Calculations on BaSrPdAl(112̄0) (#160) (4.4 Å thick film) with v2-sregTM yield a work function Φ of 2.54 eV.
Calculations on MgY₈S₄(101) (#87) (3.7 Å thick film) with DFT-LDA yield a work function Φ of 2.68 eV.
With GGA-PBEsol, we obtain for the (11-20) surface of Hf3N (P6322) (8.3 Å film) a work function Φ of 3.40 eV.
With GGA-PBEsol, we obtain for the (110) surface of Au2Ag7Ga2 (C2/m) (9.3 Å film) a work function Φ of 4.56 eV.
With HSE, we obtain for PtNiF₂(112̄0) (#166) (4.2 Å thick film) (remark: doubtful) a work function Φ of 4.30 eV.
Calculations on CaPt₃P(100) (#107) (8.0 Å thick film) with r2SCAN+SOC yield a work function Φ of 3.94 eV.
Calculations on Zn₂In₃(100) (#127) (3.6 Å thick film) with GGA-PBEsol yield a work function Φ of 3.88 eV.
Calculations on Fe₃Pt₂Ni(100) (#12) (6.4 Å thick film) with GAM yield a work function Φ of 4.72 eV.